At the SCAN+rVV10 level, TaNi2Al5 (I4/mmm) shows a density of states within about 0.2 eV of the Fermi level of 0.276 states/eV per atom.
At the LDA level, NbPd$_{2}$ (Immm) (at 3 GPa) shows a density of states within about 0.2 eV of the Fermi level of 0.616 states/eV per atom and a mean Fermi velocity of 5.516 10⁵ m/s.
According to PBEsol, Ga5Al2Sb7 (I-4m2) (-1.2% uniaxial strain along [001]) has a calculated smallest direct gap of 0.299 eV.
At the TPSS level, Sn$_{5}$Se$_{4}$Te (I4/mmm) shows a calculated band gap of 0.00 eV. In experiments on SnSe0.8Te0.2 (alloy, Pnma), the optical gap is 0.6 eV (298 K, Te content approximately 20%, near solubility limit).
At the HSE06 level, Hf2Zr2C3O (R-3m) (at 10 GPa) shows a density of states within about 0.2 eV of the Fermi level of 0.226 states/eV per atom.
At the PBEsol level, AgGaTe$_{2}$ (silver gallium ditelluride) (P$\bar{4}$m2) shows a bulk modulus of 50 GPa. In the lab, AgGaTe2 (chalcopyrite, I-42d) shows a bulk modulus of 35.7 GPa.
At the GW (G0W0 from r²SCAN) level, LiAg$_{2}$SbSe$_{4}$ (I$\bar{4}$) shows a calculated band gap of 1.17 eV.
At the TASK level, SrAsP$_{2}$ (P$\bar{1}$) shows a calculated band gap of 1.25 eV.
According to r2SCAN, PbHgSe$_{2}$ (P3m1) has a density of 7.783 g/cm³, a mean distance to the nearest neighbour of 2.732 Å, a lattice constant a of 4.348 Å, a lattice constant c of 7.373 Å and a mean distance from the Pb site to its 4 nearest neighbours of 3.013 Å.
According to vdW-DF-cx, LiBa$_{2}$PtO$_{6}$ (P4/mmm) has a density of states within about 0.2 eV of the Fermi level of 1.052 states/eV per atom.
At the EAM (force field) level, TaNi$_{7}$ (P$\bar{6}$m2) shows a volume of 11.5 Å³ per atom.
At the Stillinger-Weber (force field) level, Hg$_{4}$ZnSeTe$_{4}$ (R3m) shows a shear modulus (Hill average) of 16.14 GPa, a Young's modulus (Hill average) of 43.40 GPa, an elastic constant C11 of 72.23 GPa, an elastic constant C12 of 36.51 GPa, an elastic constant C13 of 32.65 GPa and an elastic constant C33 of 69.78 GPa.